Calculated properties

crystal  symmetry  functional  result
cadmium nitride CdN6  C2  LDA  calculated direct band gap 1.833 eV
Ca2Nb2O7  C2/m  PBEsol  arithmetic mean of the Voigt and Reuss shear moduli 29.65 GPa; Young's modulus (Voigt–Reuss–Hill average) 80.32 GPa; Poisson's ratio νH in the Hill approximation 0.354; longitudinal sound velocity vl (polycrystalline) 6.044 km s⁻¹; polycrystalline transverse sound velocity 2.869 km s⁻¹
Zr6CuP2  P-62m  MS2  electronic density of states near the Fermi level (within about 0.2 eV) 0.930 states/eV per atom
Pt-Pd compound Pt7Pd  Fm-3m  rMS-RPBEl  electronic density of states near the Fermi level (within about 0.2 eV) 1.769 states/eV per atom
ordered Mg0.8Cd0.2Te  R3m  PBEsol+D4  me* 0.15 m0
copper scandium telluride CuScTe2  R3m  PBEsol  volume 28.9 Å³ per atom
Lu-Pd-Ag compound Lu2PdAg  P4/mmm  HSE06  electronic density of states near the Fermi level (within about 0.2 eV) 0.544 states/eV per atom; Fermi velocity averaged over the Fermi surface 6.746 10⁵ m/s
calcium telluride  F-43m  PET-OMat-S (machine-learned potential)  orientation-averaged phonon thermal conductivity at 300 K 3.321 W/(m K); orientation-averaged phonon thermal conductivity at 300 K for isotopically pure material 3.376 W/(m K)